DFT results

r²SCAN predicts that Au1 Cu15 Zn4 (P4/mmm) has a density of states at the Fermi energy including spin-orbit interaction of 0.26 per eV per atom.
r²SCAN predicts that Al7 Ga4 Mg3 (C2/m) has a λ at the reflectance dip of 620 nm and a R at the reflectance dip of 70 %.